Simulation summary

formula & symmetry & system & functional & computed energy gap [eV] \\
\hline
AlInPAs & Pmm2, orthorhombic & at 1.5 GPa & GW (G0W0@LDA) & 1.39 \\